compound; space group; theory; remark; result
RbY21Ni14Si14Cl14; R-3; r2SCAN+rVV10; -; "elongation of the equilibrium shape 1; flatness of the equilibrium shape 10.61; share of the equilibrium shape on its main form of face 85 %; sphericity of the equilibrium shape 0.43"
Ag2HgSnTe4; P3m1; r2SCAN+rVV10; with most of the surface rearranged; elongation of the equilibrium shape 1
Al2SnS4; Pccn; r2SCAN+rVV10; -; "elongation of the equilibrium shape 2; flatness of the equilibrium shape 1.13; share of the equilibrium shape on its main form of face 36 %; mean surface energy of the equilibrium shape 0.30 J/m²; formation energy of a 5 nm particle -0.959 eV per atom"
RbScCr2O8; Pnma; DFT (r2SCAN); -; "elongation of the equilibrium shape 1.19; flatness of the equilibrium shape 1.73; share of the equilibrium shape on its main form of face 46 %; mean surface energy of the equilibrium shape 0.35 J/m²; formation energy of a 5 nm particle -2.319 eV per atom; sphericity of the equilibrium shape 0.82"
SrLaMnAlO6; P4/nmm; r2SCAN+rVV10; -; "elongation of the equilibrium shape 1; flatness of the equilibrium shape 1.02; mean surface energy of the equilibrium shape 1.80 J/m²; formation energy of a 5 nm particle -3.052 eV per atom; sphericity of the equilibrium shape 0.94"
CsMg4B3N6; P21/c; DFT (r2SCAN); -; "elongation of the equilibrium shape 1.64; flatness of the equilibrium shape 5.76; share of the equilibrium shape on its main form of face 78 %; mean surface energy of the equilibrium shape 0.28 J/m²; formation energy of a 5 nm particle -0.946 eV per atom; sphericity of the equilibrium shape 0.50"
SrGa2Si2O8; P21/c; DFT (r2SCAN); -; "elongation of the equilibrium shape 1.19; flatness of the equilibrium shape 1.24; share of the equilibrium shape on its main form of face 30 %; mean surface energy of the equilibrium shape 1.08 J/m²; formation energy of a 5 nm particle -2.656 eV per atom; sphericity of the equilibrium shape 0.88"
CuVMo3S8; R3m; DFT (r2SCAN); -; "elongation of the equilibrium shape 1.01; flatness of the equilibrium shape 1; share of the equilibrium shape on its main form of face 97 %; mean surface energy of the equilibrium shape 0.50 J/m²; formation energy of a 5 nm particle -0.777 eV per atom; sphericity of the equilibrium shape 0.81"